Calculated properties

## FrO8ScSe2 in P-3, H_{i}, host decomposition products as atomic reservoirs
r²SCAN with HSE06 band edges results
energy of formation for net charge +1 with the electron chemical potential at the VBM: -1.87 eV
energy of formation for net charge 0 with the electron chemical potential at the VBM: 1.72 eV
energy of formation for net charge -1 with the electron chemical potential at the VBM: 4.64 eV

## Cr0.75Ru0.25Si in P2_13, substitutionally disordered alloy
r²SCAN results
ΔE_mix: -6.6 meV per atom
regular-solution coefficient of the mixing energy: -0.070 eV per shared site
crystal density: 6.11 g/cm³
relative excess volume V^E/V_Vegard: 0.3 %

## beta-N4Si3 in P6_3/m, C_{N}–Si_{N} pair
HSE results
binding energy (Fermi energy at mid-gap, > 0 is attractive): 2.42 eV
binding energy (Fermi energy at the conduction band edge, > 0 is attractive): -0.23 eV
binding energy (neutral defects, > 0 is attractive): 4.04 eV

## AmPd2Pt3 in P6/mmm
r²SCAN results
DOS at the Fermi level (SOC included): 1.37 per eV per atom

## (001)-oriented AuCa2 surface in Pnma, Ca termination above Au, Ca and Ca
r²SCAN results
outward relaxation of surface Ca atoms relative to the slab center: -0.01 Å

## In2Se2Te in I4_1md, N_{Se}
r²SCAN+rVV10 with HSE06 band edges results
E(0/1-) - E_VBM: 0.86 eV
E_CBM - E(0/1-): 1.34 eV

## GeK4Se4 in P-43n, Se_{Ge}, site at 0 0 0, multiplicity 2, Wyckoff letter a
r²SCAN+rVV10 with HSE06 band edges results
number of unpaired spins in charge state +1: 1
number of unpaired spins in charge state 0: 0.00
number of unpaired spins in charge state -1: 1
number of unpaired spins in charge state -2: 0.00

## Y6Mg5Zn in Cmmm, (001) surface, ending in 3 Y over Mg2Zn and, on the other side, ending in 3 Mg over 3 Y
r²SCAN results
averaged surface energy E_surf: 1.02 J/m2
mean surface stress (fxx + fyy)/2 (tension positive): 1.5 N/m

## Mg2S3Zn in Cc, V_{Mg}, site at 0 0.08 0, multiplicity 4, Wyckoff letter a
r²SCAN with HSE06 band edges results
remark: further charges may be stable
E(3+/2+) - E_VBM: 0.41 eV
E_CBM - E(3+/2+): 3.69 eV
E(2+/1-) - E_VBM: 0.97 eV
E_CBM - E(2+/1-): 3.13 eV
E(1-/2-) - E_VBM: 2.14 eV
E_CBM - E(1-/2-): 1.96 eV

## SrGe0.25Mo0.75O3 in P4/mmm, substitutionally disordered alloy
HSE results
calculated band gap: 1.03 eV

## orthorhombic-I HfO2 in Pbca, C_{O}, 8c position, (x, y, z) = (0.13, 0.71, 0.37)
HSE results
E(1-/2-) - E_VBM: 3.75 eV
E_CBM - E(1-/2-): 2.22 eV

## (311)-oriented AuLiMgSn surface in F-43m, Mg termination above Au
r²SCAN results
work function: 3.88 eV

## Co3CrO8 in C2/m
r²SCAN+U+rVV10 results
ΔHf: -1.04 eV/atom

## Mg2ZnSe2S in Cmc21, Mg vacancy, in the growth that favours it most
r²SCAN with HSE06 band edges results
energy of formation for net charge -2 with the electron chemical potential at the VBM: 5.27 eV

## Au2F12Mg in P-4m2
r²SCAN+rVV10 results
calculated direct gap Eg,dir with spin-orbit coupling included: 1.96 eV

## LaCuMgFeO6 in Pc
r²SCAN results
formation energy relative to the convex hull: 81 meV per atom
energy of cohesion: 5.21 eV/atom
crystal density: 5.87 g/cm³